Computed values

According to scalar-relativistic PBE0, an isolated system of one neutral aluminum atom and one neutral tellurium atom (lowest-energy electronic solution found, head-on encounter, energy as E_CM) (remark: not checked against measurements) has a minimum interatomic separation R_min in a collision at 1 eV of 1.832 angstrom, a minimum interatomic separation R_min in a collision at 3 eV of 1.753 angstrom, a minimum interatomic separation R_min in a collision at 10 eV of 1.582 angstrom, a minimum interatomic separation R_min in a collision at 30 eV of 1.338 angstrom, a minimum interatomic separation R_min in a collision at 100 eV of 1.032 angstrom and a minimum interatomic separation R_min in a collision at 300 eV of 0.790 angstrom.
At the r2SCAN on r2SCAN+rVV10 geometries level, a surface Mo atom (bonded to 10 Mo, and to O, C and Cu of the adsorbate; level with the adsorbate-free surface's top heavy atom) beside the adsorbed product of the step Cu(acac)2 → Cu(acac)* + acac* on clean (110) surface of molybdenum (adsorbed at an areal density of 0.89/nm²) (remark: the product may have lower forms) shows a ground-state q_Bader(Mo) of 0.37 e and a final-state partial charge on Mo from Bader analysis, including the charge of the core hole of -0.09 e.
According to HSE06 (relaxed in HSE06), hydrogen interstitial in a-InGaZnO4 (simulation cell of 168 atoms, sample ID 4) (remark: a learned potential made the glass; not checked against measurements; the RPA puts such levels lower in energy) has a depth of the (+1/-1) level below the conduction band edge with each charge state at its most stable site and only the hydride counted at -1 of -0.86 eV and an E_C − ε(+1/-1) with each charge state at its lowest-energy site of -0.57 eV.
At the r2SCAN level, polar orthorhombic (Pca21) HfO2 with Ca on 6.25% of the cation sites and compensating vacancies on 3.12% of the O sites ((111) film at +2% biaxial strain, one quasi-random Hf30Ca2O62 cell) (remark: not checked against measurements) shows a mean strain-clamped static permittivity, electronic plus ionic of 24.5, an out-of-plane static relative permittivity of the film, strain-clamped of 23.6, an ε_∞ (mean) of 4.57, an ε_11^S (static, a = long axis) of 20.8, an ε_22^S (static) of 25.4 and a static dielectric constant along the polar c axis at fixed strain of 27.3.
According to PBEsol on HSE06 geometries, a N–vacancy defect pair (N_{As}–V_{Ga}) in GaAs (charge -1, spin 1, about Cs symmetry, nucleus: As with 3 Ga at 2.44 to 2.47 Å, 3.61 Å from the atom with the most spin) (remark: the isotropic part lacks core polarization; in a test radical the isotropic part was over 25% off the all-electron value) has a Fermi contact hyperfine constant of ⁷⁵As of 126 MHz and a b(⁷⁵As) (anisotropic hf term, A∥ = a + 2b) of 19.9 MHz.
At the harmonic transition-state theory on r2SCAN+rVV10//rev-vdW-DF2 level, the reaction SiHF* → SiH* + F* on Si/Ti-terminated C54-TiSi2(131) (axes a < b < c) (remark: the same calculation in rev-vdW-DF2 missed its lab check on barriers; the saddle is mainly another motion than the bond's breaking) shows a log10 k_fwd (s⁻¹) at 200 °C of 10.7, a log10 k_fwd (s⁻¹) at 300 °C of 11.0, a log10 k_fwd (s⁻¹) at 400 °C of 11.3 and a log10 of the reverse reaction rate per site in s⁻¹ at unit coverages and 300 °C of 5.6.
At the transition-state theory on rev-vdW-DF2//r2SCAN+rVV10 level, the reaction Si3H8(g) + H* → Si2H5* + SiH4(g) (exchange with a surface group; the molecule's Si atom gives one of its own H atoms to the leaving group, and takes the surface's) at a surface Si atom on (110) face of silicon capped with hydrogen atoms (1.25 nm² supercell) (remark: not checked against measurements) shows a base-10 logarithm of the per-site rate (s⁻¹, per free site) of barrier crossing from the gas at 1 Torr and 400 °C of -8.8, a base-10 logarithm of the per-site rate (s⁻¹, per free site) of barrier crossing from the gas at 1 Torr and 600 °C of -6.4, a base-10 logarithm of the per-site rate (s⁻¹, per free site) of barrier crossing from the gas at 1 Torr and 800 °C of -4.8, a base-10 logarithm of the per-site rate (s⁻¹, per free site) of barrier crossing from the gas at 1 Torr and 1000 °C of -3.8, a log10 k (s⁻¹) for barrier crossing from the adsorbed state, 400 °C of 0.2 and a log10 k (s⁻¹) for barrier crossing from the adsorbed state, 600 °C of 3.0.
At the r2SCAN level, Ge (Fd-3m) with Pb on 1.56% of the Ge sites (6.8×10²⁰ cm⁻³) (periodic array of neutral dopants, at the undoped r2SCAN lattice, site symmetry -43m) (remark: not checked against measurements) shows an interatomic distance from Pb averaged over its first nearest neighbors (1NN) of 2.631 angstrom, a displacement of the Pb atom from its ideal lattice site of 0.00 angstrom and a mean NN distance d_NN of the replaced atom (undoped host) of 2.458 angstrom.